First-principles data

## amorphous indium gallium zinc oxide with an atomic ratio of In:Ga:Zn = 4:2:3, Ga atom (bonded to 4 O; 3.37 Å from the defect) at interstitial H (charge +1; as a hydroxyl; nearest metals Zn at 2.5 Å, In at 2.6 Å, Ga at 2.6 Å, In at 3.3 Å and Ga at 3.4 Å)
HSE06 on r2SCAN geometries results
remark: such values missed their lab check; a learned potential made the glass; includes a lasting rearrangement of the glass
C_Q (e²qQ/h) of ⁷¹Ga: -22.4 MHz

## gas-phase dissociative ionization e⁻ + GeH3Me → GeH2Me + H⁺ + 2 e⁻
r2SCAN-D4//ωB97X-D3(BJ) results
remark: not checked against measurements
reaction threshold energy from thermochemistry at 0 K: 17.09 eV

## step from cyclo[C(CHCH)CHCHCHCH]* and O* (initial state) to cyclo[C(CHCH)CCHCHCH]* and OH* (final state) on the Ir(211) facet
r2SCAN+rVV10//rev-vdW-DF2 results
remark: the same calculation in rev-vdW-DF2 missed its lab check
transition-state energy relative to the separately adsorbed reactants: 2.02 eV

## non-resonant production of the Sr⁺/H⁻ ion pair by electron impact on gaseous SrH
PBE0-D3(BJ)//ωB97X-D3(BJ) results
remark: not checked against measurements
reaction threshold energy from thermochemistry at 0 K: 6.79 eV

## a stack of MoS2, MoS2 and WS2 (bottom to top) in AbA CaC AcA stacking, sites lettered from the bottom, anions in capitals, strained to a common lattice
rev-vdW-DF2 with spin-orbit coupling results
remark: not checked against measurements
layer 2 character of the conduction-band minimum (bottom layer = 1): 63 %
layer 3 character of the conduction-band minimum (bottom layer = 1): 11 %

## polar orthorhombic (Pca2_1) ZrO$_2$, La on 3.12% of cation sites, Ga on 3.12% of cation sites, compensating O vacancies on 1.56% of O sites, zero stress, one Zr$_{30}$LaGaO$_{63}$ special quasirandom structure (SQS)
r2SCAN+rVV10 results
V per cation: 33.98 Å3
average polar anion displacement relative to the fluorite structure: 0.281 Å

## clean W(110), reaction [S]* + Hf(OtBu)4 → OtBu* + [S]Hf(OtBu)3* (Hf(OtBu)4 = tetrakis(tert-butoxo)hafnium) at a full inhibitor layer of butanethiol (bound by BuSH → C4H9* + S* + ½ H2; 2.7 per nm²), 1.48 nm² supercell, gas pressure 10 Pa
transition-state theory on optB88-vdW//r2SCAN+rVV10 results
remark: not checked against measurements; the product can fall back, so it assumes a further step that takes 1 s; with estimated vibrations
log10 of the net rate per site in s⁻¹ at 150 °C, ignoring competing reactions: -29.6
log10 of the net rate per site in s⁻¹ at 250 °C, ignoring competing reactions: -28.1
log10 of the net rate per site in s⁻¹ at 350 °C, ignoring competing reactions: -27.1

## Ta in Im-3m, O_i at the pure screw dislocation, b = (1/2)⟨111⟩,, 1/2⟨111⟩ dislocation, line along ⟨111⟩, one defect every 8.5 Å along the dislocation
DFT-PBEsol results
shortest interatomic distance to O in the bulk crystal: 2.02 Å
Löwdin charge of O in the bulk: -0.49 e

## SnF4(001), reaction Sn(acac)* + 3 F* → Sn vacancy + SnF3(acac)(g) at a top Sn atom (originally bonded to 6 F), 1.65 nm² cell
RPBE//r2SCAN+rVV10 results
remark: not checked against measurements
desorption energy of the etching product: 1.14 eV

## amorphous indium gallium zinc oxide with an atomic ratio of In:Ga:Zn = 2:1:1, Zn atom (neighbours O at 1.87, 1.91, 1.99 and 2.15 Å; nearest metal Ga at 3.10 Å; 1.85 Å from the defect) at an O vacancy (charge +2; the missing O was bonded to 1 In, 1 Ga and 2 Zn; nearest metals Zn at 1.9 Å, Ga at 2.0 Å, In at 2.0 Å, Zn at 2.7 Å and Zn at 3.7 Å)
HSE06 ΔSCF on r2SCAN geometries results
remark: not checked against measurements; a learned potential made the glass; includes a lasting rearrangement of the glass; without the cell's charged background, about 0.2 eV higher per unit of positive charge
Zn 2p core-level binding energy shift relative to the Zn average in the defect-free film: 0.24 eV

## SiH$_3$⁻ + Bi(SiH$_3$)$_2$ fragmentation channel in DEA to gaseous Bi(SiH$_3$)$_3$
ωB97M-V//ωB97X-D3(BJ) results
remark: not checked against measurements
reaction threshold energy from thermochemistry at 0 K: 0.87 eV

## HfO$_2$ in P4$_2$/nmc, tungsten-for-hafnium substitution (WHf)
DD-RSH-CAM results
remark: this charge state isn't settled
nearest-neighbor W-O distance (charge state +2): 1.82 Å
tungsten displacement from the lattice site in the +2 charge state: 0.21 Å
nearest-neighbor W-O distance (charge state +1): 1.86 Å
tungsten displacement from the lattice site in the +1 charge state: 0.18 Å
nearest-neighbor W-O distance (charge state 0): 2.02 Å
tungsten displacement from the lattice site in the 0 charge state: 0.01 Å

## F/Si(100)-(2×1) with F-Si-Si-F dimers, etch step (*Si)2(*SiF)SiF + H2O(g) → (*Si)2(*SiF)Si(OH) + HF(g) (H2O replacing F), simulation cell of 1.18 nm²
HSE06-D3(BJ)//r2SCAN+rVV10 results
remark: its k-points omit Γ, so the gap may be too wide
calculated band gap of the thin slab before the reaction step, including surface states: 1.88 eV
E$_{HOMO}$ (slab, before reaction, vs. vacuum): -7.12 eV
E$_{LUMO}$ (slab, before reaction, vs. vacuum): -5.24 eV
calculated E$_{gap}$ (thin slab, incl. surface states, TS): 1.88 eV
calculated gap between the highest occupied and lowest unoccupied levels of the thin slab, surface states included, after the step and loss of any gaseous product: 1.88 eV
vacuum-referenced energy of the slab's highest occupied state after reaction and desorption of any volatile product: -6.76 eV

## the gas-phase dissociative electron attachment e⁻ + MoSCl4 → MoCl4 + S⁻
B2GP-PLYP-D3(BJ)//ωB97X-D3(BJ) results
remark: not checked against measurements
reaction threshold energy from thermochemistry at 0 K: 1.39 eV

## clean Ru(0001), reaction C5H7O2* + H2 → Hacac + H* at a full inhibitor layer of acetylacetone (enol) (bound by Hacac → C5H7O2* + ½ H2; 2.5 per nm²), A = 1.57 nm² per cell
RPBE//r2SCAN+rVV10 results
remark: r2SCAN+rVV10 missed its lab check on layers' densities and losses
E$_{TS}$ − E(separated reactants): 0.42 eV
highest energy barrier from a minimum lying on the path itself: 0.60 eV
ΔE, separated reactants → adsorbed products: 0.30 eV
reaction energy from the separated reactants to the separated products: -0.66 eV
energy of the separated products relative to the separated reactants, with surface annealing: -1.01 eV
energy required to desorb the gaseous product: -0.96 eV

## gas-phase dissociative electron attachment e⁻ + Hf(NEtMe)3 → Hf(NEtMe)2 + NEtMe⁻
PBE0-D3(BJ)//ωB97X-D3(BJ) results
remark: not checked against measurements
reaction threshold energy from thermochemistry at 0 K: 3.39 eV

## amorphous indium gallium zinc oxide with an atomic ratio of In:Ga:Zn = 2:1:3, O atom (bonded to 2 In and 1 Zn at 1.92 to 2.06 Å), sample 1, generated by quenching, no defect introduced
DFT-r2SCAN results
remark: such values missed their lab check; a learned potential made the glass
¹⁷O quadrupole coupling C_Q (eQV_zz/h): 5.13 MHz
electric-field-gradient (EFG) asymmetry η: 0.41

## gaseous V(OH)3, name: trihydroxovanadium
B2GP-PLYP-D3(BJ)//ωB97X-D3(BJ) results
remark: not checked against measurements
IE_v: 8.18 eV
AIE: 7.39 eV
vertical first electron affinity: 0.27 eV
EA (adiabatic): 0.88 eV
VDE (anion): 1.47 eV

## isolated system of one neutral germanium atom and one neutral zirconium atom, positive sign corresponds to δ+ on Zr, lowest electronic state obtained
scalar-relativistic r2SCAN results
permanent dipole moment (PDM) at R = 1.3 Å: 2.12 D
permanent dipole moment (PDM) at R = 1.4 Å: 2.48 D
permanent dipole moment (PDM) at R = 1.5 Å: 2.70 D
permanent dipole moment (PDM) at R = 1.6 Å: 2.89 D
permanent dipole moment (PDM) at R = 1.8 Å: 2.32 D
permanent dipole moment (PDM) at R = 2 Å: 3.18 D

## AlMe3 adsorbed on fluorinated anatase TiO2(001), with 4.7 terminal F per nm², molecular adsorption, coverage 0.78 nm⁻²
rev-vdW-DF2//r2SCAN+rVV10 results
remark: not checked against measurements; the real surface's reconstruction is left out; counts from the monomer, though the vapour can be largely dimers; at best metastable, as a reacted form is lower in r2SCAN+rVV10
E$_{ads}$ (negative for stable adsorption): -1.11 eV

## an O vacancy with added 2 H near the interface of HfO2 on Si(001), 0.3 Å into the amorphous HfO2 from interface 1, the upper (001) face of Si against HfO2
DFT-HSE06 results
remark: one site in one model; one charge is only metastable; the passivant doesn't stay bonded at the defect; its depth differs with its charge; this method missed its lab check
E$_t$ − E$_v$ (+4/+2), Si: -0.16 eV
E$_t$ − E$_v$ (+3/+2), Si: -0.37 eV
E$_t$ − E$_v$ (+2/+1), Si: 2.12 eV

## gas-phase diatomic SrCl dissociating to Sr + Cl
B2GP-PLYP-D3(BJ)//ωB97X-D3(BJ) results
remark: not checked against measurements
D_0: 4.27 eV

## the third transition state in the aqueous cleavage of the Si-N bond of SiH(OH)2-NHSiH3 (a cluster model of silicon nitride) by HF2⁻, 3 further explicit waters, etchant at 1 mol/L, associative path; at this point: Si-N breaks
ωB97M-V/SMD//B3LYP-D4 results
Wiberg index of the scissile Si–N bond to the leaving group: 0.08
charge of the central Si in Knizia's intrinsic atomic orbital scheme: 1.73 e
leaving N atom charge (IAO): -1.01 e

## elementary step CH$_3$CH* + O* → CH$_2$CH* + OH* on Rh(211)
rev-vdW-DF2 results
remark: not checked against measurements
energy of reaction with all species adsorbed separately: -0.34 eV